First-principles data

| formula | space group | system | functional | remark | isotropic ⁹¹Zr hyperfine coupling a [MHz] |
|---|---|---|---|---|---|
| monoclinic ZrO₂ | - | v_O-Cl_O associate, charge 0, spin 1/2, on the O site with 3 Zr at a mean 2.09 Å and the O site with 3 Zr at a mean 2.09 Å, about C1 symmetry, nucleus: Zr with 6 O at 2.03 to 2.32 Å, 4.01 Å from the atom with the most spin | PBEsol on HSE06 geometries | hardly checked against measurements for such a metal; much of the isotropic part may be the PAW potential's error; the isotropic part is numerically unsure by about 3 MHz; the orbital term is left out, and may be large; the isotropic part lacks core polarization | 8.27 |
| HfZrO₄ (hafnium zirconium oxide) | Pc | Ta_Hf-Al_Zr associate, polar orthorhombic phase, Hf and Zr in alternate (001) planes, charge +1, spin 1/2, about C1 symmetry, nucleus: Zr with 7 O at 2.04 to 2.48 Å, 2.48 Å from the atom with the most spin | r²SCAN on HSE06 geometries | hardly checked against measurements for such a metal; a lower, rearranged state exists; the isotropic part is numerically unsure by about 3 MHz; the isotropic part lacks core polarization; in a test radical the isotropic part was over 25% off the all-electron value | 5.68 |